Within HSE06, with a core hole and no reference, AlAu3Na4 (I4/mcm) (element: Al) is found to have a mean Al 2p3/2 core-level binding energy from HSE06 core-hole calculations of 72.98 eV.